Calculated properties

| Formula | Symmetry | Theory | Real permittivity ε′ at 633 nm | Imaginary dielectric function ε_2(633 nm) |
|---|---|---|---|---|
| NbMnRhGa | F-43m | DFT-r2SCAN | 12 | 30 |